Compound  Space group  System  Theory  Remark  Result
TiSn3S8  P2/m  isolated sheet, 1 monolayer  HSE06+D3  -  theoretical lowest direct band-gap energy E_dir 1.885 eV
FeCo4Pt  -  thin (10-10)-oriented layer, with a thickness of about 10 Å  HSE  -  net spin moment 1.91 μ_B/atom
NiTaO4  I41md  (110) surface, 4.6 Å film  r2SCAN+rVV10  -  E_vac − E_CBM 6.48 eV
Cr8N  P42/mnm  neutral nitrogen on the chromium site (8-fold site), simulation box of 36 atoms  SCAN+rVV10  doubtful  spin polarisation of the electronic states near the Fermi level -5.03 %; net μ_spin per cell 3.295 μ_B; largest local spin magnetic moment μ_spin 2.225 μ_B
Mg2Pt5Au  Pbam  neutral gold on the platinum site (site 2 of 3), 32-atom supercell, referenced to the pure elements  HSE  doubtful: it includes the strain energy of another functional's geometry  formation energy E_f 0.24 eV
Sc4Sb3Se  Cmmm  neutral hydrogen interstitial, simulation box of 32 atoms  r²SCAN  -  maximum host-atom displacement 0.269 angstrom
CaCu3Se3  R-3  magnesium at the calcium position, 1 in every 4 substituted  r²SCAN  -  substitution energy E_sub 1.98 eV
Ba2IrO4  I4/mmm  (100) facet, 4.0-Å-thick slab  GGA-PBEsol  -  electron work function 2.63 eV
In3Al2P5  C2/m  -  HSE  doubtful: it includes the strain energy of another functional's geometry  enthalpy of formation -0.14 eV atom⁻¹
Ba2Pd6GaAs  R-3m  -  SOGGA  -  DOS within ~0.4 eV of EF 0.365 states/eV per atom
Pd3Se  Cmcm  -  GGA-PBEsol  -  average volume per atom 15.9 Å³/atom
La14InSn  P4/mmm  neutral lanthanum monovacancy (site 5 of 5), 32-atom supercell, referenced to the pure elements  GGA-PBEsol  -  formation energy E_f 1.50 eV
HfZr6In  P4/mmm  neutral Zr vacancy (next to 4 Hf and 8 Zr), 32-atom cell  HSE  -  DOS within ~0.4 eV of EF 0.929 states/eV per atom
Sn3Ge2SiN8  Cm  neutral N vacancy (site 6 of 6), 28-atom cell, from the pure elements  r2SCAN+D3(BJ)  -  formation energy E_f 1.95 eV
TiHf2TaSe8  C2/m  Sb substituting for Se (next to 1 Hf and 2 Ta), 1 in 24  MACE-MPA-0 (machine-learned potential)  doubtful: it includes the strain energy of another functional's geometry  substitution energy E_sub 1.87 eV
IrCu3  P63/mmc  neutral carbon interstitial, simulation box of 24 atoms  GGA-PBEsol  -  DOS within ~0.4 eV of EF 0.738 states/eV per atom